Crystal & Space group & Method & Result \\
\hline
Ni$_9$IrGa$_2$ & P4/mmm & r2SCAN meta-GGA & m(Ir) 0.80 μB \\
Na$_4$Np$_3$PuS$_8$ & R-3m & r2SCAN meta-GGA & m(Np) 3.65 μB; m(Pu) 4.80 μB \\
LiPb$_2$NiO$_6$ & P1 & r2SCAN+U & m(Ni) 0.97 μB \\
RbAgAuBr$_6$ & P1 & r2SCAN+rVV10 & m(Ag) 0.29 μB \\
Rh2CuSb & Fm-3m & r2SCAN meta-GGA & m(Rh) 0.11 μB \\
Rb$_3$Mn$_2$Br$_8$ & R-3m & r2SCAN+U+rVV10 & m(Mn) 4.24 μB \\
Ca$_8$Zn$_3$CoSi$_8$O$_{28}$ & P-4 & r2SCAN+U & m(Co) 2.50 μB \\
Yb$_2$Ru$_3$RhSi$_4$ & P-4m2 & r2SCAN meta-GGA & m(Yb) 0.34 μB \\
Ba3AgPdO6 & R-3c & r2SCAN meta-GGA & m(Ag) 0.27 μB; m(Pd) 0.08 μB; m(O) 0.11 μB \\
CsCeI$_4$ & C2/c & r2SCAN+U & m(Ce) 1.02 μB \\
Fr2NaUCl6 & Fm-3m & r2SCAN+U & m(U) 2.71 μB \\
Li$_4$Co$_3$OF$_{11}$ & P1 & r2SCAN+U & m(O) 0.20 μB \\
Eu6PoO12 & R-3 & r2SCAN meta-GGA & m(Eu) 5.95 μB \\
Rb$_3$PuO$_4$(OH)$_2$·H$_2$O & P2$_1$/c & r2SCAN+U & m(Pu) 0.99 μB \\
L12 TiCo3 & Pm-3m & r2SCAN meta-GGA & m(Ti) -0.64 μB; m(Co) 1.33 μB \\
CuHfF$_6$ & Fm-3m & r2SCAN meta-GGA & m(Cu) 0.82 μB \\
La$_6$Co$_{13}$Tl & I4/mcm & r2SCAN meta-GGA & m(Tl) -0.06 μB \\
ScW$_2$Fe$_9$ & R-3m & r2SCAN meta-GGA & m(Sc) -0.41 μB; m(W) -0.25 μB \\
La6YMg2 & Fmmm & r2SCAN meta-GGA & m(Y) -0.21 μB; m(Mg) -0.03 μB \\
CaLa2Co4Ga2 & C2/m & r2SCAN meta-GGA & m(Ca) -0.05 μB; m(La) -0.11 μB \\
TiCoPt$_6$ & P4/mmm & r2SCAN meta-GGA & m(Co) 2.38 μB \\
Li2CaPuCl8 & P-1 & r2SCAN+rVV10 & m(Pu) 3.84 μB \\
KPu(SO$_4$)$_2$ & P-1 & r2SCAN meta-GGA & m(Pu) 4.52 μB \\
Ti6CoNi5 & C2/m & r2SCAN meta-GGA & m(Co) -1.42 μB \\